Calculated properties

hexagonal Hf$_2$NiAsP [P6$_3$/mmc], (0001) surface plane / r²SCAN (remark: on (0001), N next to Hf, H to Hf and Ni) / energy barrier for NH$_3$ dissociation from the molecularly adsorbed state (r²SCAN): 1.03 eV / E$_{TS}$ for NH$_3$ dissociation in r2SCAN: -0.523 eV / E$_{ads}$(dissociated NH$_3$, adjacent fragments, r2SCAN): -1.91 eV